{"compound": "VSi₂", "space_group": "No. 180", "system": "boron displaced off-center from the vanadium lattice site", "method": "r2SCAN", "relaxation volume in a 243-site supercell [Å³]": 1.0, "nearest defect atom–V distance [Å]": 2.06, "off-center displacement of the B defect atom [Å]": 1.08, "Bader charge of the B defect atom [e]": -1.45}
{"compound": "gaseous HfEt(NMe2)", "system": "name: (dimethylamido)(ethyl)hafnium", "method": "CCSD(T)//ωB97X-D3(BJ)", "remark": "not checked against measurements; the spin-orbit correction may lower a closed shell slightly too much; more diffuse functions might bind the anion more", "adiabatic electron affinity [eV]": 0.15}